TaMo2Mn (space group Immm, orthorhombic) / r²SCAN+rVV10 / formation enthalpy: 0.1 eV atom⁻¹
Ti2VMo9 (space group Immm, orthorhombic) / GGA-PBEsol / longitudinal wave speed cL in a polycrystal: 6.269 km s⁻¹ / transverse elastic wave velocity in the polycrystal: 3.113 km s⁻¹ / θD from the mean sound velocity: 421.4 K
HfMoP (space group P-62m, hexagonal) / LDA / atomic volume: 15 Å³ per atom
BaMgBO3F (space group P-6, hexagonal) / LDA / atomic volume: 13 Å³ per atom